Calculated properties

Task: estimate the HSE06@PBE result for RbNaLi2Se4 (P-6m2) (1/1 SL).
Answer: theoretical band gap 1.47 eV

Q: What does SevenNet-0 (machine-learned potential) give for BaSrO4 (Amm2) (1/1 SL)?
A: The shear modulus (Hill average) is 10.74 GPa, the Young's modulus (Hill average) is 30.05 GPa, the highest zone-centre vibration of the computed cell is 822.1 cm⁻¹, the Poisson's ratio (Hill average) is 0.398, the longitudinal speed of sound in a polycrystal is 3.994 km/s and the transverse speed of sound in a polycrystal is 1.642 km/s.

Task: estimate the r2SCAN result for Pb5SnS6 (C2/m).
Answer: formation energy -0.63 eV/atom

Task: estimate the PET-OMat-S (machine-learned potential) result for Ga3SbPAs (Pm) (2/2 SL).
Answer: shear modulus (Hill average) 36.90 GPa and Young's modulus (Hill average) 90.88 GPa